Calculated properties

We ran GGA-PBEsol on N diffusion along the bcc Mo Σ5[001](310) STGB (remark: the same calculation in r2SCAN missed its lab check) and found that its energy of substitutional N relative to the lowest-energy N configuration there is 2.08 eV and its relative energy of interstitial N, referenced to the most stable N state there is 0.00 eV. When N diffusion in fcc Rh (bulk) is calculated with GGA-PBEsol (remark: the same calculation in r2SCAN missed its lab check), the energy of substitutional N relative to the lowest-energy N configuration there is 1.64 eV and the relative energy of interstitial N, referenced to the most stable N state there is 0.00 eV.